First-principles data

- Ni2Mg4La (P42/mnm): r2SCAN meta-GGA wavelength (dip in reflectance) 600 nm, reflectance (dip in reflectance) 61 %
- Ni2ZrAl (Fm-3m): r2SCAN meta-GGA wavelength (dip in reflectance) 700 nm, reflectance (dip in reflectance) 32 %
- AuSrBaGeSi2 (Fmmm): r2SCAN meta-GGA wavelength (dip in reflectance) 670 nm, reflectance (dip in reflectance) 40 %
- Ga2ZnLa3 (P4/mmm): r2SCAN meta-GGA wavelength (dip in reflectance) 630 nm, reflectance (dip in reflectance) 56 %
- Zr4ScSe8 (R-3m): r2SCAN meta-GGA wavelength (dip in reflectance) 400 nm, reflectance (dip in reflectance) 20 %
- La4RhPt (P21/m): r2SCAN meta-GGA wavelength (dip in reflectance) 390 nm, reflectance (dip in reflectance) 43 %
- SnMgTb (I4/mmm): r2SCAN meta-GGA wavelength (dip in reflectance) 460 nm, reflectance (dip in reflectance) 42 %
- ZnCuScY (F-43m): r2SCAN meta-GGA wavelength (dip in reflectance) 440 nm, reflectance (dip in reflectance) 28 %